First-principles data

[DFT-r2SCAN] tetragonal Y2AuAl (P4/mmm): free-carrier plasma frequency = 4.22 eV, rms electron group velocity at E_F = 5.89 ×10⁵ m/s, electrical resistivity times electron MFP = 17.0 ×10⁻¹⁶ Ω m², minimum plasma energy ħω_p = 4.02 eV, plasma frequency along the direction where it is highest = 4.60 eV, ρ_0λ along the best axis = 13.9 ×10⁻¹⁶ Ω m²
[r2SCAN+U] orthorhombic SnTaV2O8 (Cmmm): free-carrier plasma frequency = 0.72 eV, rms electron group velocity at E_F = 1.40 ×10⁵ m/s, electrical resistivity times electron MFP = 142 ×10⁻¹⁶ Ω m², minimum plasma energy ħω_p = 0.52 eV, plasma frequency along the direction where it is highest = 0.99 eV, ρ_0λ along the best axis = 79.4 ×10⁻¹⁶ Ω m²
[DFT-r2SCAN] Y2MgAu3 (P-3m1): free-carrier plasma frequency = 4.10 eV, rms electron group velocity at E_F = 5.46 ×10⁵ m/s, electrical resistivity times electron MFP = 17.0 ×10⁻¹⁶ Ω m², minimum plasma energy ħω_p = 4.02 eV, plasma frequency along the direction where it is highest = 4.14 eV, ρ_0λ along the best axis = 16.6 ×10⁻¹⁶ Ω m²
[DFT-r2SCAN] tetragonal Pd5AgGa (P4/mmm): free-carrier plasma frequency = 5.13 eV, rms electron group velocity at E_F = 5.55 ×10⁵ m/s, electrical resistivity times electron MFP = 12.5 ×10⁻¹⁶ Ω m², minimum plasma energy ħω_p = 4.58 eV, plasma frequency along the direction where it is highest = 5.39 eV, ρ_0λ along the best axis = 11.3 ×10⁻¹⁶ Ω m²
[r2SCAN+rVV10] monoclinic Y4SiBiSe2 (P2/m): free-carrier plasma frequency = 3.61 eV, rms electron group velocity at E_F = 7.20 ×10⁵ m/s, electrical resistivity times electron MFP = 27.5 ×10⁻¹⁶ Ω m², minimum plasma energy ħω_p = 3.39 eV, plasma frequency along the direction where it is highest = 3.76 eV, ρ_0λ along the best axis = 25.9 ×10⁻¹⁶ Ω m²
[DFT-r2SCAN] Mg3Cu8Ag (P3m1): free-carrier plasma frequency = 6.27 eV, rms electron group velocity at E_F = 7.71 ×10⁵ m/s, electrical resistivity times electron MFP = 10.3 ×10⁻¹⁶ Ω m², minimum plasma energy ħω_p = 6.01 eV, plasma frequency along the direction where it is highest = 6.74 eV, ρ_0λ along the best axis = 9.35 ×10⁻¹⁶ Ω m²
[DFT-r2SCAN] orthorhombic Hf3Ni2Zn9 (Immm): free-carrier plasma frequency = 3.92 eV, rms electron group velocity at E_F = 4.72 ×10⁵ m/s, electrical resistivity times electron MFP = 16.2 ×10⁻¹⁶ Ω m², minimum plasma energy ħω_p = 3.01 eV, plasma frequency along the direction where it is highest = 4.44 eV, ρ_0λ along the best axis = 13.8 ×10⁻¹⁶ Ω m²
[r2SCAN+rVV10] monoclinic La6Bi2PTe3 (C2/m): free-carrier plasma frequency = 2.33 eV, rms electron group velocity at E_F = 4.05 ×10⁵ m/s, electrical resistivity times electron MFP = 39.4 ×10⁻¹⁶ Ω m², minimum plasma energy ħω_p = 1.99 eV, plasma frequency along the direction where it is highest = 2.57 eV, ρ_0λ along the best axis = 32.0 ×10⁻¹⁶ Ω m²
[DFT-r2SCAN] hexagonal NdAuSn (P63/mmc): free-carrier plasma frequency = 2.40 eV, rms electron group velocity at E_F = 4.01 ×10⁵ m/s, electrical resistivity times electron MFP = 42.8 ×10⁻¹⁶ Ω m², minimum plasma energy ħω_p = 1.53 eV, plasma frequency along the direction where it is highest = 2.74 eV, ρ_0λ along the best axis = 34.6 ×10⁻¹⁶ Ω m²
[DFT-r2SCAN] cubic Nb4Co2N (Fd-3m): free-carrier plasma frequency = 1.53 eV, rms electron group velocity at E_F = 1.51 ×10⁵ m/s, electrical resistivity times electron MFP = 35.9 ×10⁻¹⁶ Ω m², degree of spin polarization of the current = -72 %
[DFT-r2SCAN] La3In5 (Cmcm): free-carrier plasma frequency = 2.23 eV, rms electron group velocity at E_F = 2.99 ×10⁵ m/s, electrical resistivity times electron MFP = 32.1 ×10⁻¹⁶ Ω m², minimum plasma energy ħω_p = 1.96 eV, plasma frequency along the direction where it is highest = 2.44 eV, ρ_0λ along the best axis = 26.3 ×10⁻¹⁶ Ω m²
[DFT-r2SCAN] tetragonal SrCu4Sn2 (I4/mcm): free-carrier plasma frequency = 4.81 eV, rms electron group velocity at E_F = 7.77 ×10⁵ m/s, electrical resistivity times electron MFP = 17.4 ×10⁻¹⁶ Ω m², minimum plasma energy ħω_p = 4.70 eV, plasma frequency along the direction where it is highest = 5.02 eV, ρ_0λ along the best axis = 16.2 ×10⁻¹⁶ Ω m²
[DFT-r2SCAN] orthorhombic La3Ga8 (Immm): free-carrier plasma frequency = 2.82 eV, rms electron group velocity at E_F = 4.91 ×10⁵ m/s, electrical resistivity times electron MFP = 32.2 ×10⁻¹⁶ Ω m², minimum plasma energy ħω_p = 2.50 eV, plasma frequency along the direction where it is highest = 3.35 eV, ρ_0λ along the best axis = 23.5 ×10⁻¹⁶ Ω m²
[DFT-r2SCAN] monoclinic Sc5S7 (C2/m): free-carrier plasma frequency = 2.05 eV, rms electron group velocity at E_F = 4.46 ×10⁵ m/s, electrical resistivity times electron MFP = 55.7 ×10⁻¹⁶ Ω m², minimum plasma energy ħω_p = 0.87 eV, plasma frequency along the direction where it is highest = 3.15 eV, ρ_0λ along the best axis = 24.3 ×10⁻¹⁶ Ω m²
[DFT-r2SCAN] orthorhombic Hf2Ir3Al9 (Cmcm): free-carrier plasma frequency = 1.31 eV, rms electron group velocity at E_F = 3.38 ×10⁵ m/s, electrical resistivity times electron MFP = 106 ×10⁻¹⁶ Ω m², minimum plasma energy ħω_p = 1.22 eV, plasma frequency along the direction where it is highest = 1.44 eV, ρ_0λ along the best axis = 87.8 ×10⁻¹⁶ Ω m²
[DFT-r2SCAN] monoclinic Ir3Zn22 (C2/m): free-carrier plasma frequency = 4.10 eV, rms electron group velocity at E_F = 5.83 ×10⁵ m/s, electrical resistivity times electron MFP = 18.3 ×10⁻¹⁶ Ω m², minimum plasma energy ħω_p = 3.81 eV, plasma frequency along the direction where it is highest = 4.25 eV, ρ_0λ along the best axis = 17.3 ×10⁻¹⁶ Ω m²